| Compound | System | Functional | A_iso(¹³C) [MHz] | Dipolar ¹³C hyperfine coupling constant T (A∥ = a_iso + 2T) [MHz] | Voronoi atomic spin population ρ [electrons] | Atomic s spin population ρs (PAW sphere) [electrons] | Site-projected net spin of p character (PAW sphere) [electrons] |
|---|---|---|---|---|---|---|---|
| 3C-SiC | phosphorus–vacancy defect pair (P_Si–V_Si), 3C polytype, charge 0, spin 3/2, about Cs symmetry, nucleus: C with 3 Si at 1.83 to 1.84 Å, 3.38 Å from the atom with the most spin, mean of 2 alike | HSE06 | 44.2 | 19.0 | 0.662 | 0.030 | 0.328 |